First-principles data

DFT-PBEsol predicts that a (111) slab of Ta4NbRe3 (P4/mmm, #123) has an E_vac − EF of 4.46 eV.

hybrid DFT (HSE06) predicts that Be2SiC2 (P63mc, #186) has a computed band gap of 1.21 eV.

Boltzmann equation in r2SCAN, with Br's mass set to 126.9 gives Cs3SrSiS4Br (P21/c) (temperature: 300, mass of: Br, mass: 126.9) a share of κ_lat due to interband phonon tunnelling at 300 K (r2SCAN, Boltzmann equation, mass substitution on one element) of 65.04 %, a Γ_4ph/Γ_total of heat-carrying phonons at 300 K (r2SCAN, BTE, mass of one element changed) of 24.9 %, a phonon MFP at 50% κL accumulation at 300 K from the r2SCAN BTE with the atomic mass of one element modified of 1.2 nm, a κL along a at 300 K (BTE, r2SCAN, one element's mass modified) of 0.16 W/m·K, a r2SCAN lattice thermal conductivity κ_lat in the b direction at 300 K from the Boltzmann transport equation with one element's mass altered of 0.24 W/m·K and a κL along c at 300 K (r2SCAN BTE, mass of one atomic species changed) of 0.24 W/m·K.

DFT (r2SCAN) predicts that Hf2TiPt3Zn3 (Cmcm, #63) has a heat of formation of -0.87 eV per atom.

DFT (r2SCAN) gives Sr5Ru2O9 (I4/mmm) (remark: the magnetic order is undecided) a total magnetic moment per atom of 0.00 μB per atom.

DFT (r2SCAN) predicts that SbAs (antimony arsenide) (Pnma, #62) has a total magnetic moment per atom of 0.00 μB per atom.

DFT (r2SCAN) gives a (0001) slab of Ba2Sn (P63/mmc, #194) (remark: perhaps lowered by a distortion) a surface energy σ of 0.46 J/m^2.

r2SCAN+U predicts that NiPd3O4 (Cmmm) has a heat of formation of -0.75 eV per atom.